First-principles data

* Ge7C [P-43m, #215], N substitutional on C (N_C), substitution level 1/4: GGA-PBE density of states within about 0.4 eV of the Fermi level 0.164 states/eV per atom
* WMoAl10 [P312, #149]: LDA density of states within about 0.4 eV of the Fermi level 0.191 states/eV per atom